Computed values

| compound | system | theory | remark | result |
|---|---|---|---|---|
| amorphous indium gallium oxide with an atomic In:Ga ratio of 1:5 | O atom (bonded to 3 Ga; 3.86 Å from the defect) at an O vacancy with one H 3.0 Å away (charge -1; as H on metal; the missing O was bonded to 3 Ga; the metals nearest to the vacant site are Ga at 1.4 Å, Ga at 1.7 Å, Ga at 2.2 Å, Ga at 3.5 Å and Ga at 3.5 Å) | HSE06 on r2SCAN geometries | such values missed their lab check; a learned potential made the glass; metals trap two of the electrons, and in HSE06 such forms are almost never as stable as charge +1; includes a lasting rearrangement of the glass | C_Q(¹⁷O) 5.26 MHz |
| third transition state in the aqueous cleavage of the Si-O bond of Si(OH)2F-OH by H2F3⁻ | 3 further explicit waters, etchant at 1 mol/L, associative path; at this point: Si-O breaks | B3LYP-D4/C-PCM | - | Si–O(leaving group) distance 2.432 Å; imaginary frequency magnitude 48 1/cm |